Computed values

Task: estimate the DFT-r2SCAN result for Y interstitial in a-Al2O3 (defect charge +3, ensemble average over cells) (remark: not checked against measurements; a learned potential made the glass; a lower path may be missing).
Answer: migration energy barrier to a distance of 10 Å, referenced to the lowest site 4.97 eV

Q: What does ωB97M-V/C-PCM//B3LYP-D4 give for the aqueous cleavage of the Ti-N bond of Ti(OH)3-NHTi(OH)3 (a cluster model of the oxidised surface of a nitride of Ti) by H2O2 (keeping its O-O bond) (3 further explicit waters, etchant at 1 mol/L, a path on which the metal first binds the new group) (remark: this method missed its lab check; includes the metal's uptake of water; the metal may hold too few waters; forms with a further bridge, which can be much lower, were left out)?
A: The Gibbs free energy of the fourth transition state (Ti-N bond cleavage) relative to the separated reactants at 25 °C is -29.3 kJ/mol and the Gibbs free energy change from the separated reactants to the product complex at 25 °C is -81.9 kJ/mol.

Task: estimate the DD-PBE0 result for amorphous In-Si-O (In:Si = 14:1) (remark: a learned potential made the glass; not checked against measurements).
Answer: high-frequency dielectric constant 3.97

Q: What does r2SCAN+rVV10 give for the reaction Mo(NtBu)2(NMe2)2 → Mo(NtBu)2(NMe2)* + NMe2* (Mo(NtBu)2(NMe2)2 = bis(tert-butylimido)bis(dimethylamido)molybdenum) at a full inhibitor layer of pyridine (bound by pyridine → C5H4N* + ½ H2; 4.6 per nm²), less one molecule per cell, on bare Mo(110) (1.54 nm² cell) (remark: not checked against measurements)?
A: The reaction energy from the separated reactants to the adsorbed products is -0.22 eV.

Q: What does r2SCAN+rVV10 give for a freestanding (001)-oriented rutile TiO2 (P42/mnm) film 10 cation layers thick (2×2 cell, with 2 × (O replaced by 2 F) on each face per 84 Å² cell) (remark: not checked against measurements)?
A: The surface stress f along the 9.17 Å cell axis (f > 0 for tension) is -0.55 N/m, the surface stress perpendicular to the 9.17 Å cell edge (tensile positive) is -0.55 N/m and the surface shear stress magnitude along the 9.17 Å cell vector is 0.04 N/m.

Q: What does r2SCAN ΔSCF give for Hf_Si in alpha-quartz SiO2 [P3221] (charge 0, atom: Si with 4 O at 1.60 to 1.62 Å, 3.3 Å from the defect) (remark: such values missed their lab check; the frozen core may make Si's shifts 10 to 20% too large)?
A: The Si 2p binding energy shift with respect to the pristine bulk is -0.35 eV, the Si 2p BE shift due to initial-state effects, relative to the perfect lattice is -0.26 eV and the final-state relaxation contribution to the Si 2p BE shift from the perfect-lattice value is -0.09 eV.

Task: estimate the PBE0-D3(BJ)//ωB97X-D3(BJ) result for the gas-phase dissociative ionization e⁻ + c-C2H4O → C2H3O⁺ (SMILES [CH]1CO1) + H + 2 e⁻ (parent molecule: ethylene oxide).
Answer: thermochemical threshold at 0 K 11.97 eV

Task: estimate the DFT-r2SCAN result for an O atom (neighbours Zn at 1.89 Å (which has 4 O), In at 2.06 Å (5 O), In at 2.14 Å (5 O), In at 2.52 Å (6 O); 3.4 Å from the defect) at an O vacancy (charge 0; the missing O was bonded to 2 In, 1 Ga and 1 Zn; nearest metals In at 1.5 Å, In at 1.7 Å, Ga at 2.3 Å, Zn at 2.9 Å and Ga at 3.4 Å) in a-InGaZnO (In:Ga:Zn = 3:1:2) (remark: such values missed their lab check; a learned potential made the glass; includes a lasting rearrangement of the glass; the sign means little, as η is near 1).
Answer: ¹⁷O quadrupole coupling C_Q (eQV_zz/h) -2.29 MHz and EFG tensor asymmetry 0.96

Q: What does PBEsol + defect scattering theory give for Cl_i in LaAl2 [Fd-3m] (remark: not checked against measurements)?
A: The residual resistivity per atomic percent in the dilute limit is 37.9 μΩ cm per at.%.

Q: What does B2GP-PLYP-D3(BJ)//ωB97X-D3(BJ) give for the gas-phase dissociative electron attachment e⁻ + MgH(OMe) → Mg(OMe) + H⁻ (remark: not checked against measurements)?
A: The thermochemical threshold at 0 K is 2.35 eV.

Task: estimate the rev-vdW-DF2 result for an adlayer of CN on Ni-terminated δ-Ni2Si(100) (axes b < a < c) (1.05 nm² cell) (remark: not checked against measurements).
Answer: Ē_f per adsorbate (θ = 1.0 nm⁻², zero of energy: CH4(g), NH3(g), H2(g)) 1.95 eV, Ē_f per adsorbate (θ = 1.9 nm⁻², zero of energy: CH4(g), NH3(g), H2(g)) 1.98 eV, Ē_f per adsorbate (θ = 2.9 nm⁻², zero of energy: CH4(g), NH3(g), H2(g)) 2.22 eV, Ē_f per adsorbate (θ = 3.8 nm⁻², zero of energy: CH4(g), NH3(g), H2(g)) 2.38 eV, Ē_f per adsorbate (θ = 4.8 nm⁻², zero of energy: CH4(g), NH3(g), H2(g)) 2.44 eV and Ē_f per adsorbate (θ = 5.7 nm⁻², zero of energy: CH4(g), NH3(g), H2(g)) 2.52 eV

Q: What does r2SCAN+rVV10 give for Sc-substituted wurtzite AlN (27.1% cation-site substitution) ((0001) epitaxial film, biaxial strain of +1%, alloy modelled by one Al35Sc13N48 SQS, spatially uniform P reversal passing through hexagonal BN-like layers)?
A: The P_s = ΔP/2 along the c axis is 109.7 μC cm⁻², the average relative displacement of anions and cations on polarization reversal is 1.027 Å and the anion effective charge Z_eff averaged over its displacement is -3.04 e.